Simulation summary

crystal & symmetry & system & functional & remark & result \\
\hline
polar orthorhombic (Pca21) Hf0.75Zr0.25O2 with Ca on 6.25% of the cation sites and compensating vacancies on 3.12% of the O sites & - & stress-free, one quasi-random Hf23Zr7Ca2O62 cell, uniform polarization reversal with oxygen crossing the cation planes, through Pbcm & LDA & not checked against measurements & ferroelectric switching energy barrier 146.8 meV per formula unit; energy difference between the reversed and initial states at fixed dopant positions -3.0 meV per formula unit; Ps along c (ΔP/2) 64.3 μC/cm2 \\
wet-etch reaction in which aqueous HF₂⁻ breaks the Si-Si bond of silicon modeled as a Si(SiH₃)F₂-SiH₃ cluster & - & no added explicit water, 1 mol L⁻¹ etchant, associative reaction path & ωB97M-V/SMD//B3LYP-D4 & this method missed its lab check; with so few waters the separated reactants lie too high, so the etchant seems too reactive & reactant complex (RC) electronic energy relative to infinitely separated reactants -17.9 kJ/mol; Eel(adduct intermediate) − Eel(separated reactants) -63.1 kJ/mol; TS2 electronic energy relative to the reactant asymptote, Si-Si cleavage with H transfer 0.1 kJ/mol; ΔEel(separated reactants → product complex) -207.2 kJ/mol \\
amorphous indium-zinc oxide (1:5 In:Zn) & - & O atom (bonded to 4 Zn; 2.48 Å from the defect) at an O vacancy with one H 2.2 Å away (charge -1; as H on metal; the missing O was bonded to 4 Zn; the metals nearest to the vacant site are Zn at 1.6 Å, Zn at 1.6 Å, Zn at 1.9 Å, Zn at 2.3 Å and Zn at 3.4 Å) & LAK on r²SCAN geometries & such values missed their lab check; a learned potential made the glass; it may ionize in a larger cell; metals trap two of the electrons, and in HSE06 such forms are almost never as stable as charge +1 & ¹⁷O quadrupolar coupling constant C_Q -1.53 MHz \\
polar orthorhombic (Pca21) ZrO₂ with Mg on 6.25% of the cation sites and compensating vacancies on 3.12% of the O sites & - & film constrained in plane to the (111) net of the polar phase, biaxially strained by 0%, own lowest-energy orientation, alloy modeled by one Zr₃₀Mg₂O₆₂ SQS & PBEsol & not checked against measurements & min(apc, bpc, cpc) 5.043 angstrom; intermediate edge length of the pseudocubic cell 5.084 angstrom; max(apc, bpc, cpc) 5.222 angstrom \\
intact Ge–O bond near the interface between GeO₂ and Ge(001) & - & 1.4 Å into the amorphous GeO2 from interface 1, total charge 0, reaction: Ge-O + H2 → Ge-H + H-O & r²SCAN+rVV10 & one path at one site in one model; may include a change elsewhere in the stack; not checked against measurements & activation barrier in the forward direction 1.52 eV; back-reaction barrier, Eb,rev 1.68 eV; energy difference between final and initial states, E_f − Ei -0.16 eV \\
otherwise pristine mixed-dimer InP(001)(2×4) & - & reaction AsH2C(CH3)3(g) + Cl* → AsHC(CH3)3* + HCl(g) (exchange with a surface group; the molecule's H atom bonds to the surface group's Cl atom, and the rest of the molecule stays on the surface) at a surface In atom, an adjacent phosphorus terminated by hydrogen, lateral cell area 2.77 nm² & r²SCAN+rVV10 & charges from the smooth valence density & transition-state Bader charge of the reacting indium atom 0.67 e; transition-state Bader charge of the reacting chlorine atom -0.49 e; transition-state Bader charge of the reacting arsenic atom 0.12 e; transition-state Bader charge of the reacting hydrogen atom 0.23 e \\
pristine p(2×2)-reconstructed Si(100) with buckled dimers & - & C atom (in C6H18N3Ti; bonded to 3 H and N; C-N 1.44 Å; one of 5 alike) of the adsorbed product of the step Ti(NMe2)4 → Ti(NMe2)3* + NMe2*, surface coverage 0.85 nm⁻² & PBEsol ΔSCF on r²SCAN+rVV10 geometries & not checked against measurements; the product may have lower forms & carbon 1s core-level binding-energy shift relative to C bonded to 3 H and N in gaseous Ti[N(CH3)2]4, mean of 8 atoms of this kind 0.12 eV \\
Co(0001) (clean surface) & - & C atom (in C2H6N; bonded to 3 H and N; one of 2 alike) of the adsorbed product of the step Ti(NMe2)4 → Ti(NMe2)3* + NMe2*, surface coverage 1.19 nm⁻² & RPBE ΔSCF on r²SCAN+rVV10 geometries & not checked against measurements; the product may have lower forms & core-level C 1s binding-energy shift (relative to C bonded to 3 H and N in gaseous Ti(NMe2)4, a mean over 8 such atoms, after adding the adsorbate-free surface's work function) -0.90 eV \\
amorphous gallium-zinc oxide (1:2 Ga:Zn) & - & Zn atom (with a share of the trapped electrons; neighbours O at 1.97, 2.02 and 2.18 Å; nearest metal Zn at 2.45 Å; 1.6 Å from the defect) at an O vacancy with one H 3.9 Å away (charge -1; as H on metal; the missing O was bonded to 1 Ga and 3 Zn; the metals nearest to the vacant site are Zn at 1.5 Å, Zn at 1.6 Å, Zn at 1.8 Å, Zn at 2.0 Å and Zn at 3.3 Å) & r²SCAN ΔSCF & not checked against measurements; a learned potential made the glass; metals trap two of the electrons, and in HSE06 such forms are almost never as stable as charge +1; without the cell's charged background, about 0.2 eV higher per unit of positive charge & Zn 2p chemical shift in binding energy, referenced to the average of all Zn sites in the defect-free film 0.25 eV \\
(B, La) co-doped layered hexagonal AlN with 8.33% B and 8.33% La on the cation sites, layers held flat & - & cell and ions relaxed to zero stress, single Al₄₀B₄La₄N₄₈ SQS cell & r²SCAN+rVV10 & not checked against measurements & relative energy with respect to the wurtzite phase 300.4 meV per formula unit \\
(101) face of α-cristobalite (SiO₂) bearing 4.9 single silanols (≡Si–OH) per square nanometre & - & reaction Zr-O-H* + SiH3(NiPr2) → Zr-O-SiH3* + HNiPr2 (next cycle's ligand exchange; following O-H* + ZrCl4 → O-ZrCl3* + HCl and then O-ZrCl3* + H2O → O-ZrCl2(OH)* + HCl and then O-ZrCl2(OH)* + H2O → O-ZrCl(OH)2* + HCl and then O-ZrCl(OH)2* + H2O → O-Zr(OH)3* + HCl; the grafted Zr is bonded to one O and one OH of the surface), calculated in a cell of 1.63 square nanometers & RPBE//r²SCAN+rVV10 & r2SCAN+rVV10 missed its lab check on barriers; a higher saddle may lie on the way; the by-product is still bonded & Eb,rev (largest rise from a minimum to a transition state) 0.80 eV; overall barrier for reaction and desorption, taken as the largest uphill energy difference from any earlier to any later state 0.66 eV \\
As dangling bond with one As, one Ga and one In back-bond near the Al₂O₃/As-terminated In₀.₅Ga₀.₅As(001) interface & - & 1.3 Å into the In0.5Ga0.5As from interface 1, the upper As-terminated (001) face of In0.5Ga0.5As against Al2O3, total charge 0, reaction: among the atoms of As• + HCl, a step that breaks Al-O and Cl-H and forms As-H, Al-Cl, O-Al, O-Al, Al-O and Al-Cl & r²SCAN+rVV10 & one path at one site in one model; a more direct path may be much lower; may include a change elsewhere in the stack; not checked against measurements & back-reaction barrier, Eb,rev 2.11 eV \\
3R-molybdenum disulfide & No. 160 & point defect Auᵢ, μi = μi(pure element) for every species & rev-vdW-DF2 with HSE06 band edges & a lower state may be missing; not checked against measurements & E_form (EF at midgap) 2.74 eV; equilibrium charge state for a mid-gap Fermi level 1 e \\
aluminum nitride (AlN) & - & C_N–Ti_Al complex, charge +1, spin 1/2, about C3v symmetry, nucleus: C with 1 Ti at 1.97 Å and 3 Al at 1.98 Å, part of the defect and with the most spin & r²SCAN on HSE06 geometries & - & spin density integrated over the atom's Voronoi cell 0.589 electrons \\
H atom transfer from adsorbed Ti(CH₃)Cl₃ to the Al-terminated Al₃Ti(110) surface, leaving Ti(CH₂)Cl₃* & - & - & harmonic transition-state theory on RPBE//rev-vdW-DF2 & - & log10(kf/s⁻¹) at 200 °C 0.4; log10(kf/s⁻¹) at 300 °C 2.6; log10(kf/s⁻¹) at 400 °C 4.2; 300 °C reverse rate constant per site at unit coverages, log10(k/s⁻¹) 6.6; log10 of the reaction probability per gas-surface collision at 300 °C -8.6 \\
Al₇BN₈ & No. 8 & point defect Be_Al, ordered-alloy cell, site 4b, N coordination number 4, mean interatomic distance to these N atoms 1.90 Å & HSE06 & the host's gap may be too narrow; not checked against measurements & E(+1/+2) - E_VBM 0.73 eV; E_CBM - E(+1/+2) 4.32 eV; E(-1/+1) - E_VBM 1.81 eV; E_CBM - E(-1/+1) 3.23 eV \\
HfO₂ with the monoclinic P21/c structure and dual cation substitution by Mg (3.12%) and Mo (3.12%) & - & cell and ions relaxed to zero stress, single Hf₃₀MgMoO₆₄ SQS cell & HSE06 & - & one third of the trace of the static dielectric tensor at fixed strain 17.8; minimum principal static dielectric constant (clamped, constant strain) 14.6; intermediate principal static dielectric constant (strain-clamped) 18.4; maximum principal static dielectric constant, strain-clamped 20.3 \\
rutile germanium dioxide & - & Si_Ge–V_O complex, charge +1, spin 1/2, about C2v symmetry, nucleus: O with 1 Si at 1.76 Å and 2 Ge at 1.91 to 1.98 Å, 3.37 Å from the atom with the most spin, mean of 4 alike & HSE06 & this charge is never the stable one & oxygen-17 hyperfine interaction tensor eigenvalue closest to zero -5.34 MHz; intermediate-magnitude principal value of the ¹⁷O hyperfine tensor -5.35 MHz; ¹⁷O A-tensor eigenvalue of largest magnitude -9.53 MHz; core-polarization contribution to the ¹⁷O isotropic hyperfine coupling constant 0.87 MHz \\
the transition state of the gas-phase protolysis Ru(OH)F4 + H2O → Ru(OH)2F3 + HF & - & quartet path & ωB97X-D3(BJ) & - & forming H–F bond length 1.06 angstrom; MBO of the forming H–F bond 0.64 \\
unmodified titanium (0001) & - & ordered monolayer of the carboxylic acid C13H26O2 (R-COOH → RCOO* + ½ H2, R = dodecyl), coverage 4.49 molecules nm⁻², 1 per surface cell & rev-vdW-DF2 & this kind of calculation missed its lab check; r2SCAN+rVV10's magnetism here may be an artefact; a carboxylate has bent over, and binds through its carbon too; without spin, though the layer may be magnetic & monolayer thickness (top atom of the uncoated surface to top atom of the molecules, excluding H) 13.7 angstrom \\
alpha-alumina & - & point defect Ptᵢ, charge +1, spin 1/2, about C1 symmetry, nucleus: O with 4 Al at 1.91 to 2.03 Å and 1 Pt at 2.31 Å, 2.31 Å from the atom with the most spin & HSE06 & - & oxygen-17 hyperfine interaction tensor eigenvalue closest to zero -46.8 MHz; intermediate-magnitude principal value of the ¹⁷O hyperfine tensor -47.0 MHz; ¹⁷O A-tensor eigenvalue of largest magnitude -88.8 MHz; core-polarization contribution to the ¹⁷O isotropic hyperfine coupling constant 10.8 MHz \\
substrate-free ZrO₂ film with a thickness of 6 cation layers, cut parallel to the (100) plane of the polar Pca21 crystal & - & Ps ∥ c, clean 1×2 surface supercell, 1 Al_Zr and 1 F_O per 51 Å² cell, placed in cation layer 2 & r²SCAN on r²SCAN+rVV10 geometries & not checked against measurements & doping energy per Al atom with corundum Al2O3 and HF as reservoirs, forming monoclinic ZrO₂ and H₂O -0.676 eV per Al; Δ(E_vac,near − E_vac,far) on doping (faces near to and far from the dopants) 0.33 eV \\
Mo(110) (clean surface) & - & C atom (in C8H20N2Si; bonded to 3 H and C; 3.1 Å above the adsorbate-free surface's top heavy atom; one of 2 alike) of reacted SiH2(NEt2)2 (split into C8H21N2Si (on Mo) and H (on Mo)), surface coverage 0.65 nm⁻² & PBEsol ΔSCF on r²SCAN+rVV10 geometries & its lab check passed, but had no case like this; other products may be lower & C 1s core-level binding energy (CLBE, Fermi-level reference, aligned to one measured peak) 284.63 eV \\
amorphous Al2O3 on amorphous In3GaZn2O8 & - & Zn atom (bonded to 4 O at 1.91 to 2.05 Å; 1.7 Å from the defect's centre; 5.2 Å into the amorphous In3GaZn2O8 from the interface) at an O vacancy (charge +2; 5.2 Å into the amorphous In3GaZn2O8 from the interface) in a stack & r²SCAN ΔSCF on HSE06 geometries & atoms' shifts narrowly missed their lab check; one small model of the interface; includes a wider rearrangement of the stack & Zn 2p binding energy shift relative to the average inside the defect-free amorphous In₃GaZn₂O₈ 0.70 eV \\